{"compound": "low-density non-crystalline InGaZnO4 (mass density 5.24 g/cm³)", "system": "In atom (with a share of the trapped electrons; neighbours O at 2.16, 2.21, 2.29 and 2.62 Å; nearest metal Zn at 3.09 Å; 3.19 Å from the defect) at an O vacancy holding one H (charge -1; as H on metal; the missing O was bonded to 1 In, 1 Ga and 1 Zn; nearest metals Ga at 1.7 Å, Zn at 1.9 Å, Zn at 2.9 Å, In at 3.2 Å and In at 3.6 Å)", "method": "r²SCAN ΔSCF", "remark": "not checked against measurements; a learned potential made the glass; it may ionize in a larger cell; metals trap two of the electrons, and in HSE06 such forms are almost never as stable as charge +1; without the cell's charged background, about 0.2 eV higher per unit of positive charge", "core-electron binding energy shift ΔCEBE of In 3d from the In mean in the defect-free film [eV]": -1.25}